According to GGA-PBE, MnFePd2 (P4/mmm) (remark: not the ground state) has a calculated Eg of 0.00 eV.